First-principles data

β-Ga$_2$O$_3$, complex formed by a zinc-on-gallium substitution and a titanium-on-gallium substitution, charge +1, spin 1/2, on the Ga site with 4 O at a mean 1.84 Å and the Ga site with 6 O at a mean 2.00 Å, about C1 symmetry, nucleus: Ga with 4 O at 1.82 to 1.87 Å, 3.24 Å from the atom with the most spin by r2SCAN on HSE06 geometries (remark: the sign means little, as η is near 1) -> nuclear quadrupole coupling constant (NQCC) of gallium-69 18.2 MHz
hexagonal GaN, interstitial iridium, charge +2, spin 1/2, about Cs symmetry, nucleus: Ga with 4 N at 1.89 to 2.12 Å and 1 Ir at 2.54 Å, 2.54 Å from the atom with the most spin by r2SCAN on HSE06 geometries (remark: this charge is never the stable one) -> nuclear quadrupole coupling constant (NQCC) of gallium-69 52.6 MHz, local spin population from Voronoi analysis 0.002 electrons